First-principles data

We ran r2SCAN+rVV10 on a substrate-free ZrO2 film 6 cation layers thick, cut parallel to the (100) plane of the antipolar Pbca crystal (reference cell for hkl: 10.1 × 5.3 × 5.1 Å, adsorbate loading per face: 3 H2O per 27 Å²) (remark: not checked against measurements) and found that its average surface M–O_4c bond length is 2.18 Å, its average Bader charge on surface O atoms bonded to 4 cations is -1.35 e, its average bond length of surface OH bonded to 1 metal atom is 2.03 Å, its mean Bader charge q_B of surface OH ligands bound to 1 metal centre is -0.66 e, its ⟨M–OH⟩ bond length for surface OH shared by 2 metal centers is 2.16 Å and its average Bader charge of surface OH bonded to 2 cations is -0.69 e. When a freestanding (-111)-oriented monoclinic HfO2 (P21/c) thin film with a thickness of 5 cation layers (3 NH3(ads) per side per cell, cell area 44 Å²) is calculated with r2SCAN+rVV10 (remark: not checked against measurements), the average surface M–O_4c bond length is 2.17 Å, the average Bader charge on surface O atoms bonded to 4 cations is -1.35 e, the average bond length of surface OH bonded to 1 metal atom is 2.13 Å and the mean Bader charge q_B of surface OH ligands bound to 1 metal centre is -0.72 e. We ran r2SCAN+rVV10 on an unsupported 6-cation-layer (001) slab cleaved from ferroelectric o-Hf0.5Zr0.5O2 (Pca21) (1 F⁻ added at the positive polar surface and 1 F replacing O at the negative one per 53 Å², 1×2 in-plane supercell, polar c axis, Hf planes alternating with Zr planes) (remark: not checked against measurements) and found that its average bond length of 4-fold coordinated O at the positive polar surface is 2.26 Å and its average q_Bader of O bound to 4 cations (P+ face) is -1.37 e.